Calculated properties

Q: What does r2SCAN+rVV10 give for tetrakis(dimethylamido)hafnium adsorbed on a full inhibitor layer of 1,3-dimethylimidazol-2-ylidene (bound by IMe → C5H7N2* + ½ H2; 3.4 per nm²), less one molecule per cell, on clean tungsten (110) surface (1.48 nm² surface unit cell)?
A: The shortest distance from the molecule's H to the surface's W is 2.75 Å, the height of the precursor's Hf above the undisturbed layer's top heavy atom is 1.9 Å and the net Bader charge of the adsorbed molecule is -0.06 e.